Mg solute at the Σ9 (114)[1-10] STGB in bcc Mo, sitting substitutionally on Mo positions, solute excess counted as 4.75 solute atoms per nm² / PBEsol + Landauer transport (remark: the same calculation in r2SCAN missed its lab check on pure metals' clean boundaries; may not be converged) / solute contribution to the specific grain boundary resistance: 0.239 fΩ m² / specific resistance (resistance × area): 1.08 fΩ m² / average reflection probability R: 57.7 % / Landauer–Büttiker conductance per unit area: 0.5354 ×10¹⁵ S/m²
Ga substituting for one Cu atom at a depth of 3.5 Å in Al-terminated θ-CuAl2(001) / RPBE on rescaled rev-vdW-DF2 geometries (remark: the same calculation in rev-vdW-DF2 missed its lab check on pure metals) / formation energy of substitutional Ga at the Cu site relative to GaH3(g) − 3/2 H2(g) and Cu(s): -0.33 eV
the gas-phase ion-pair formation e⁻ + ReO2(OMe) → ReO(OMe)⁺ + O⁻ + e⁻ / r2SCAN-D4//ωB97X-D3(BJ) (remark: not checked against measurements) / thermochemical threshold at 0 K: 13.57 eV
clean ruthenium (0001) surface, reaction [C6H17N2Si]* + TiCl4 → Cl* + [C6H17N2Si]TiCl3* at a full inhibitor layer of bis(dimethylamino)dimethylsilane (bound by SiMe2(NMe2)2 → SiC6H17N2* + ½ H2; 1.9 per nm²), 1.57 nm² of surface per supercell / rev-vdW-DF2//r2SCAN+rVV10 (remark: not checked against measurements) / energy change of reaction from isolated reactants to adsorbed products: -0.58 eV
wurtzite GaN (P63mc), F on N's site next to a vacancy of Ga, net spin 2 μB at charge +1 and 1 μB at charge 0 / DD-r2SCAN (remark: the spin is unsure; such values missed their lab check) / Eem for electron capture at q = +1 (vertical, if radiative): 1.64 eV / vertical optical transition energy for electron ionization at q = 0: 2.86 eV / vertical emission energy for radiative capture of a hole by the defect in charge state 0: 0.83 eV / vertical photoionisation energy for hole release from charge state +1: 2.05 eV
Cu in place of one Co atom in the top plane of the ferromagnetic Co(0001) surface / rev-vdW-DF2 (remark: this method missed its lab check on pure metals) / incorporation energy of Cu in place of Co with respect to crystalline Cu and ferromagnetic crystalline Co: 0.08 eV / impurity segregation energy, E(this site) − E(same site type 4.0 Å deep): -0.36 eV
a free-standing (001) film of 4 cation layers cut from tetragonal (P42/nmc) HfO2, indexed on a 3.6 × 3.6 × 5.2 Å cell, bare / LDA on r2SCAN+rVV10 geometries (remark: not checked against measurements) / bulk energy of the parent phase with respect to monoclinic P21/c bulk: 114.6 meV per cation
gallium zinc oxide (amorphous, 1 Ga per 5 Zn), O atom (bonded to 1 Ga and 3 Zn; 2.94 Å from the defect) at interstitial H (charge -1; as H on metal; nearest metals Zn at 1.7 Å, Zn at 1.8 Å, Zn at 2.6 Å, Zn at 3.3 Å and Zn at 3.3 Å) / DFT (r2SCAN) (remark: not checked against measurements; a learned potential made the glass; usually not the lowest form at this charge; without the cell's charged background, about 0.2 eV higher per unit of positive charge; with the core hole its sign may differ) / initial-state O 1s core-level binding energy shift relative to the O average in the defect-free film: 0.33 eV / initial-state O 1s core-level binding energy shift relative to the same atom in the defect-free structure: -0.10 eV
EtCp adlayer on Al/Ni-terminated NiAl(110), slab area 1.64 × 10⁻¹⁴ cm² per cell / rev-vdW-DF2 (remark: not checked against measurements) / mean reaction energy per adsorbate for forming the adlayer from CH4(g) and H2(g), at 0.6 nm⁻²: 6.45 eV / mean reaction energy per adsorbate for forming the adlayer from CH4(g) and H2(g), at 1.2 nm⁻²: 6.50 eV / mean reaction energy per adsorbate for forming the adlayer from CH4(g) and H2(g), at 1.8 nm⁻²: 6.51 eV / mean reaction energy per adsorbate for forming the adlayer from CH4(g) and H2(g), at 2.4 nm⁻²: 6.57 eV / mean reaction energy per adsorbate for forming the adlayer from CH4(g) and H2(g), at 4.3 nm⁻²: 6.81 eV
tetragonal HfSiO4 (I41/amd, tetragonal), substitutional Ti on the Hf site (Ti_Hf), ground-state structure at each charge state q / hybrid DFT (HSE06) (remark: not checked against measurements) / V_rel (q = -2, EF = VBM): 6.8 Å³ / trace of the relaxation volume tensor for q = -2, EF at the CBM: -1.1 Å³
a-Si3N4 slab terminated by NH2 (4.3 nm⁻²) and NH (4.3 nm⁻²), inhibitor layer of trichloro(propyl)silane (bound by Si(nPr)Cl3 + H* → SiC3H7Cl2* + HCl), 1.16 nm² of surface per supercell / r2SCAN+rVV10 (remark: this method missed its lab check on layers' densities and losses; one patch of a glass that a learned potential made; sensitive to the site; the slab has a lower form) / differential adsorption reaction energy per molecule, 0 → 0.9 molecules/nm² (negative = exothermic): -0.54 eV / differential adsorption reaction energy per molecule, 0.9 → 1.7 molecules/nm² (negative = exothermic): -0.25 eV / differential adsorption reaction energy per molecule, 1.7 → 2.6 molecules/nm² (negative = exothermic): 0.09 eV / differential adsorption reaction energy per molecule, 2.6 → 3.4 molecules/nm² (negative = exothermic): 0.67 eV
AlOF in the amorphous phase, reaction Al(OCH3)2* + F* + Si(CH3)3(OCH3)(g) → Al(OCH3)3* + SiF(CH3)3(g) at a top Al atom (originally bonded to 4 F and 2 O), rebuilt surface structure, A_cell = 1.39 nm² / r2SCAN+rVV10 (remark: not checked against measurements; one site of one small amorphous model) / ΔE_uptake of the ligand: -0.20 eV
InGaZnO4 quenched into the amorphous state at 3 K ps⁻¹, O atom (bonded to 3 In and 1 Ga; 3.52 Å from the defect) at interstitial H (charge -1; as H on metal; nearest metals Ga at 1.6 Å, Zn at 2.0 Å, Zn at 2.4 Å, Ga at 3.1 Å and Zn at 3.1 Å) / DFT (r2SCAN) (remark: not checked against measurements; a learned potential made the glass; usually not the lowest form at this charge; without the cell's charged background, about 0.2 eV higher per unit of positive charge; with the core hole its sign may differ) / initial-state O 1s core-level binding energy shift relative to the O average in the defect-free film: 0.51 eV / initial-state O 1s core-level binding energy shift relative to the same atom in the defect-free structure: 0.09 eV
an adlayer of acac on Ni/Si-terminated NiSi(111), 1.16 nm² cell, acac: acetylacetonate / RPBE//rev-vdW-DF2 (remark: not checked against measurements; the surface itself rearranges; a forced packing, past saturation) / coverage-dependent average formation energy per adsorbate, θ = 5.2 nm⁻², relative to CH4, H2O and H2 in the gas phase: 7.95 eV
gaseous AsI2 / PBE0-D3(BJ) / molecular dipole moment: 0.77 D / highest occupied molecular orbital (HOMO) energy: -6.39 eV / computed H-L gap: 2.87 eV / zero point energy: 3.4 kJ mol⁻¹ / absolute entropy at 298 K (standard state): 337 J/(mol K) / ω of the strongest IR band (harmonic): 247 cm⁻¹
orthorhombic ZrO2 (Pca21, orthorhombic), Cl interstitial defect (Cl_i) / G0W0@r2SCAN + r2SCAN relaxation energies (remark: a lower state may be missing; the guest may have taken a host atom's site; the host's gap may be too narrow; the carriers probably lie mostly on the host's atoms; not converged with the cell's size; not checked against measurements) / transition level ε(-1/+1) measured from the VBM: 2.14 eV / transition level ε(-2/-1) measured from the VBM: 5.18 eV
(20-23)[1-210] symmetric tilt grain boundary of hcp Ti / DFT (r2SCAN) / shortest titanium-titanium distance: 2.51 Å
single-layer WS2 stacked on polar single-layer Ga2S3 with the α-In2Se3 structure, 2×2/√3×√3 stacking, 30° rotation, mismatch taken up by the polar layer, its dipole and fourfold-coordinated side facing WS2 / HSE06 on r2SCAN+rVV10 geometries (remark: not checked against measurements) / valence-band offset ΔEv (WS2 minus polar layer): -0.058 eV / valence band edge Ev of WS2 referenced to the vacuum level beneath the polar layer: -7.675 eV / ΔEC (WS2 − polar layer): -0.368 eV / conduction band minimum of WS2 relative to the vacuum level below the polar layer: -5.361 eV
amorphous In-Zn oxide (In:Zn = 1:3), Zn atom (bonded to 5 O; 3.79 Å from the defect) at an O vacancy (charge 0; the missing O was bonded to 1 In and 3 Zn; nearest metals Zn at 1.7 Å, In at 1.9 Å, Zn at 1.9 Å, Zn at 2.2 Å and Zn at 3.0 Å) / HSE06 on r2SCAN geometries (remark: such values missed their lab check; a learned potential made the glass; it may ionize in a larger cell) / ⁶⁷Zn quadrupolar coupling constant C_Q: 15.4 MHz
free pair of neutral iodine and barium atoms, lowest potential curve found, separated-atom asymptote set to zero / scalar-relativistic ωB97M-V (remark: not checked against measurements) / pair potential V(r) at r = 0.35 Å: 10475.3 eV / pair potential V(r) at r = 0.4 Å: 7281.5 eV / pair potential V(r) at r = 0.45 Å: 5214.9 eV / pair potential V(r) at r = 0.5 Å: 3812.4 eV / pair potential V(r) at r = 0.6 Å: 2098.3 eV / pair potential V(r) at r = 0.7 Å: 1273.2 eV
an isolated pair of neutral H and B atoms, lowest electronic state found, spin-unrestricted / scalar-relativistic r2SCAN / number of excess majority-spin electrons at a distance of 0.05 Å: 2 / number of excess majority-spin electrons at a distance of 0.07 Å: 2 / number of excess majority-spin electrons at a distance of 0.1 Å: 2 / number of excess majority-spin electrons at a distance of 0.125 Å: 2 / number of excess majority-spin electrons at a distance of 0.15 Å: 2 / number of excess majority-spin electrons at a distance of 0.2 Å: 2
decomposition of adsorbed SiCl2N(C(CH3)(NCH3))(CH3) to adsorbed Me-amd and SiCl2 on Si-terminated MnP-type RhSi(011) (lattice parameters b < a < c), Me-amd: N,N'-dimethylacetamidinate / r2SCAN+rVV10//rev-vdW-DF2 (remark: not checked against measurements) / energy change of the surface reaction, each species adsorbed on its own: -0.02 eV
amorphous multicomponent oxide with In, Ga and Zn cations in a mole ratio of 2:2:1, O atom (bonded to 2 In and 2 Ga; 3.33 Å from the defect) at interstitial H (charge -1; as a hydroxyl; nearest metals Ga at 2.4 Å, Zn at 2.6 Å, Zn at 2.6 Å, In at 2.8 Å and Ga at 2.9 Å) / DFT (r2SCAN) (remark: not checked against measurements; a learned potential made the glass; it may ionize in a larger cell; metals trap two of the electrons, and in HSE06 such forms are almost never as stable as charge +1; without the cell's charged background, about 0.2 eV higher per unit of positive charge; with the core hole its sign may differ) / initial-state O 1s core-level binding energy shift relative to the O average in the defect-free film: -0.19 eV / initial-state O 1s core-level binding energy shift relative to the same atom in the defect-free structure: 0.01 eV
indium gallium oxide (amorphous, 1 In per 1 Ga), O atom (bonded to 1 In and 2 Ga; 3.57 Å from the defect) at interstitial H (charge -1; as H on metal; nearest metals Ga at 1.7 Å, In at 2.0 Å, Ga at 2.7 Å, In at 3.3 Å and In at 3.3 Å) / DFT (r2SCAN) (remark: not checked against measurements; a learned potential made the glass; usually not the lowest form at this charge; without the cell's charged background, about 0.2 eV higher per unit of positive charge; with the core hole its sign may differ) / initial-state O 1s core-level binding energy shift relative to the O average in the defect-free film: -0.01 eV / initial-state O 1s core-level binding energy shift relative to the same atom in the defect-free structure: -0.07 eV